First-principles data

Compound & Space group & Case & Theory & Calculated minimum direct band gap [eV] \\
\hline
orthorhombic SrAu2SnS4 & I222 & (100) facet, film thickness 12.9 Å & HSE06 & 2.421 \\
orthorhombic CsAc2F7 & Cmmm & (100) facet, film thickness 15.5 Å & HSE06 & 7.439 \\
tetragonal BaHAt & P4/nmm & (100) facet, film thickness 9.4 Å & HSEsol & 3.687 \\
tetragonal GaAlSb2 & I-42d & (110) facet, film thickness 13.0 Å & r2SCAN & 1.270 \\